Computed values

compound, space group, method, result
Al2CaGa2Y, "P-3m1, no. 164", DFT-r2SCAN, average Bader volume of Ca 15.6 Å^3; average Bader volume of Y 17.1 Å^3; average Bader volume of Ga 34.9 Å^3; average Bader volume of Al 16.8 Å^3
C6Cs2LiMnN6, "Fm-3m, no. 225", DFT-r2SCAN, average Bader volume of Cs 41.4 Å^3; average Bader volume of Li 3.1 Å^3; average Bader volume of Mn 7.8 Å^3; average Bader volume of C 11.5 Å^3; average Bader volume of N 22.1 Å^3
Nb3S8V, "R-3m, no. 166", r2SCAN+rVV10, average Bader volume of Nb 11.9 Å^3; average Bader volume of V 9.3 Å^3; average Bader volume of S 24.0 Å^3
K2Ag3F8, P4/mmm, DFT-r2SCAN, average Bader volume of K 19.7 Å^3; average Bader volume of Ag 15.0 Å^3; average Bader volume of F 15.0 Å^3